{"formula": "ordered Sn0.5Ge0.5O2", "sg": "No. 113", "xc": "HSE", "formation enthalpy [eV atom⁻¹]": -1.65}
{"formula": "hafnium nitride Hf4N5", "sg": "No. 12", "xc": "r²SCAN", "formation enthalpy [eV atom⁻¹]": -1.90}